r2SCAN with a full core hole gives an O atom (neighbours Zn at 1.86 Å (which has 3 O), In at 2.04 Å (5 O), In at 2.10 Å (5 O); 3.3 Å from the defect) at an O vacancy (charge +2; the missing O was bonded to 2 In and 1 Ga; nearest metals In at 2.3 Å, Ga at 2.9 Å, In at 3.0 Å, Ga at 3.7 Å and Ga at 3.8 Å) in non-crystalline InGaZnO4 (remark: such values missed their lab check; a learned potential made the glass) a defect-induced shift of the same atom's O K-edge onset of 0.10 eV and an E_centroid(with defect) − E_centroid(without defect) for the same atom's O K-edge absorption of -0.05 eV.

r2SCAN with half a core hole gives an O atom (of a hydroxyl; neighbours Zn at 1.99 Å (which has 4 O), Zn at 2.01 Å (4 O), Zn at 2.02 Å (4 O); H at 0.995 Å; 1.0 Å from the defect) at interstitial H (charge +1; as a hydroxyl; nearest metals Zn at 2.5 Å, Zn at 2.5 Å, Zn at 2.5 Å, Zn at 2.6 Å and Zn at 2.7 Å) in amorphous In-Zn oxide (In:Zn = 1:3) (remark: such values missed their lab check; a learned potential made the glass) a defect-induced shift of the same atom's O K-edge onset of 2.26 eV and an E_centroid(with defect) − E_centroid(without defect) for the same atom's O K-edge absorption of 1.73 eV.

r2SCAN with a full core hole predicts that an O atom (of a hydroxyl; neighbours Zn at 2.03 Å (which has 4 O), Zn at 2.07 Å (4 O), In at 2.27 Å (6 O); H at 0.988 Å; 0.99 Å from the defect) at interstitial H (charge +1; as a hydroxyl; nearest metals Zn at 2.2 Å, Zn at 2.5 Å, Zn at 2.5 Å, In at 2.7 Å and Zn at 3.1 Å) in amorphous multicomponent oxide with In, Ga and Zn cations in a mole ratio of 1:1:2 (remark: such values missed their lab check; a learned potential made the glass) has a defect-induced shift of the same atom's O K-edge onset of 2.09 eV and an E_centroid(with defect) − E_centroid(without defect) for the same atom's O K-edge absorption of 0.99 eV.